{"compound": "TaNbSb2", "space_group": "Imm2", "system": "+0.8% biaxial strain in the (100) plane", "method": "PBEsol", "total energy per atom referenced to zero strain [meV atom⁻¹]": 0.869, "mean biaxial stress (tension positive) [GPa]": 1.030}
{"compound": "PtPdSi2", "space_group": "Pmn2_1, No. 31", "system": "+2.4% uniaxial strain along [100], other dimensions held", "method": "PET-MAD-S 1.6 (machine-learned potential)", "total energy per atom referenced to zero strain [meV atom⁻¹]": 5.415, "σ (uniaxial, tension positive) [GPa]": 4.763}
{"compound": "Ba2ZrTiO6", "space_group": "P4/mmm, No. 123", "system": "+1% uniaxial strain along [001]", "method": "PBEsol", "total energy per atom referenced to zero strain [meV atom⁻¹]": 1.058, "σ (uniaxial, tension positive) [GPa]": 2.642}
{"compound": "CdZn6Se3Te4", "space_group": "R3m, No. 160", "system": "+3% biaxial strain in the (0001) plane", "method": "Stillinger-Weber (force field)", "total energy per atom referenced to zero strain [meV atom⁻¹]": 15.80, "mean biaxial stress (tension positive) [GPa]": 3.025}
{"compound": "Ti3Cu2Al2", "space_group": "I4mm, No. 107", "system": "-4.5% biaxial strain in the (001) plane, other dimensions held", "method": "EAM (force field)", "total energy per atom referenced to zero strain [meV atom⁻¹]": 42.57, "mean biaxial stress (tension positive) [GPa]": -10.87}
{"compound": "SnSi3", "space_group": "P-4m2, No. 115", "system": "+2% biaxial strain in the (110) plane", "method": "PBEsol", "total energy per atom referenced to zero strain [meV atom⁻¹]": 7.069, "mean biaxial stress (tension positive) [GPa]": 2.350}
{"compound": "MoFeSn", "space_group": "P6_3/mmc, No. 194", "system": "-3% biaxial strain in the (0001) plane, other dimensions held", "method": "PET-OMat-S (machine-learned potential)", "total energy per atom referenced to zero strain [meV atom⁻¹]": 35.04, "mean biaxial stress (tension positive) [GPa]": -12.39}
{"compound": "cubic indium arsenide", "space_group": "F-43m, No. 216", "system": "+0.75% biaxial strain in the (110) plane", "method": "SevenNet-l3i5 (machine-learned potential)", "total energy per atom referenced to zero strain [meV atom⁻¹]": 0.895, "mean biaxial stress (tension positive) [GPa]": 0.645}
{"compound": "InGaSe2", "system": "sheet, +3.2% uniaxial strain along a shortest lattice vector, other dimensions held", "method": "PBE", "total energy per atom referenced to zero strain [meV atom⁻¹]": 5.385, "uniaxial stress as force per unit width (positive for tension) [N/m]": 1.673}
{"compound": "Na4SSe", "space_group": "P4/mmm, No. 123", "system": "+1% biaxial strain in the (001) plane", "method": "PBEsol", "total energy per atom referenced to zero strain [meV atom⁻¹]": 0.392, "mean biaxial stress (tension positive) [GPa]": 0.562}
{"compound": "LaYAl2O6", "space_group": "R32, No. 155", "system": "-2.4% biaxial strain in the (0001) plane", "method": "PET-OMAD-S (machine-learned potential)", "total energy per atom referenced to zero strain [meV atom⁻¹]": 17.50, "mean biaxial stress (tension positive) [GPa]": -11.18}
{"compound": "chalcopyrite magnesium silicon nitride", "system": "-3.6% biaxial strain in the (001) plane", "method": "LDA", "total energy per atom referenced to zero strain [meV atom⁻¹]": 15.98, "mean biaxial stress (tension positive) [GPa]": -7.193}